{"compound": "Ti3SnC2", "space_group": "P63/mmc, #194", "method": "DFT-LDA", "ρ [g/cc]": 6.27, "energy relative to the most stable decomposition products [meV atom⁻¹]": -17, "DOS at the Fermi level [per eV per atom]": 0.33, "observed": "density 5.95 g/cm³ (theoretical density from lattice parameters)"}
{"compound": "Ba2CdTe3", "space_group": "Pnma", "method": "r2SCAN+rVV10", "ρ [g/cc]": 5.70, "energy relative to the most stable decomposition products [meV atom⁻¹]": -7, "cohesive energy per atom [eV/atom]": 3.80}